Simulation summary

crystal, space group, system, method, remark, result
2H-tungsten(IV) selenide, -, (0001) in-plane biaxial strain of +2.4%, vdW-DF-C09, -, ΔE vs. the undeformed cell 15.95 meV/atom; average of the two in-plane principal stresses (tension taken as positive) 5.015 GPa
titanium(III) nitride (TiN), -, uniaxially strained by -2% along [001], MEAM (force field), -, "ΔE vs. the undeformed cell 7.698 meV/atom; uniaxial stress (+ tensile, − compressive) -13.27 GPa"
NbW2CN2, C2, "[100], [010] shear strain component = +2.25%", PET-OMat-S (machine-learned potential), -, ΔE vs. the undeformed cell 3.531 meV/atom; τ 4.695 GPa
ordered Zr0.125Ti0.875Si, Pmmm, uniaxially strained by +2% along [100], PBEsol, doubtful, ΔE vs. the undeformed cell 2.266 meV/atom
ZrVC2, P4/mmm, (001) in-plane biaxial strain of +3%, PET-OMat-S (machine-learned potential), -, ΔE vs. the undeformed cell 30.97 meV/atom; average of the two in-plane principal stresses (tension taken as positive) 13.82 GPa
Y2OTe2, P-6m2, +2% uniaxial strain along [0001], r2SCAN, -, "ΔE vs. the undeformed cell 5.515 meV/atom; uniaxial stress (+ tensile, − compressive) 3.187 GPa"
FePtNi6, P4/mmm, +1.2% shear strain between [110] and [001], EAM (force field), -, ΔE vs. the undeformed cell 0.585 meV/atom; τ 1.396 GPa
ordered Ba0.5Sr0.5TiO3, P4/mmm, uniaxially strained by -0.5% along [001], PBEsol, -, "ΔE vs. the undeformed cell 0.284 meV/atom; uniaxial stress (+ tensile, − compressive) -1.413 GPa"